Computed values

Q: What does DD-RSH-CAM with spin-orbit coupling give for triclinic GeSSe (P-1, #2)?
A: The theoretical band gap is 3.1 eV.

Q: What does hybrid DFT (HSE06) give for orthorhombic Cu<sub>2</sub>Se<sub>3</sub>Si (Cmc2<sub>1</sub>, #36)?
A: The theoretical band gap is 1.7 eV.

Task: estimate the hybrid DFT (HSE06) result for CuHgBeAlTe4 (I-4).
Answer: theoretical band gap 1.8 eV

Q: What does DD-r²SCANH with spin-orbit coupling give for Al15Ti8IrO40 (P1)?
A: The theoretical band gap is 3.6 eV.